First-principles data

At the PBEsol on HSE06 geometries level, Mo on Sn's site in rutile SnO2 in P42/mnm (charge 0, spin 1, about C2h symmetry, nucleus: Sn with 6 O at 2.05 to 2.07 Å, 3.72 Å from the atom with the most spin, mean of 2 alike) (remark: not a gapped ground state in this method; the isotropic part lacks core polarization) shows a ¹¹⁹Sn isotropic hyperfine parameter of -203 MHz and an anisotropic ¹¹⁹Sn hyperfine coupling constant b (A∥ = a + 2b) of -1.96 MHz.
At the DD-PBE0 on HSE06 geometries level, a Sn–vacancy defect pair (Sn(Ga)–v(As)) in cubic GaAs (charge +1, spin 1/2, about Cs symmetry, nucleus: Sn with 3 As at 2.71 to 2.73 Å, part of the defect, 3.32 Å from the atom with the most spin) (remark: this charge is never the stable one; the isotropic part lacks core polarization) shows a ¹¹⁹Sn isotropic hyperfine parameter of -2369 MHz and an anisotropic ¹¹⁹Sn hyperfine coupling constant b (A∥ = a + 2b) of -39.3 MHz.
At the hybrid DFT (HSE06) level, a Sn–Li defect pair (Sn(Hf)–Li(i)) in m-HfO2 (charge 0, spin 1/2, about C1 symmetry, nucleus: Sn with 6 O at 2.05 to 2.45 Å and 1 Li at 2.40 Å, part of the defect and with the most spin) (remark: this charge is never the stable one; the isotropic part lacks core polarization) shows a ¹¹⁹Sn isotropic hyperfine parameter of -24330 MHz and an anisotropic ¹¹⁹Sn hyperfine coupling constant b (A∥ = a + 2b) of -110 MHz.
According to PBEsol on HSE06 geometries, Cd on Ga's site next to Sn on Ga's site in wurtzite GaN in P63mc (charge +1, spin 1/2, about Cs symmetry, nucleus: Sn with 4 N at 2.02 to 2.05 Å, part of the defect, 5.2 Å from the atom with the most spin) (remark: the isotropic part lacks core polarization) has a ¹¹⁹Sn isotropic hyperfine parameter of 21.9 MHz and an anisotropic ¹¹⁹Sn hyperfine coupling constant b (A∥ = a + 2b) of -3.58 MHz.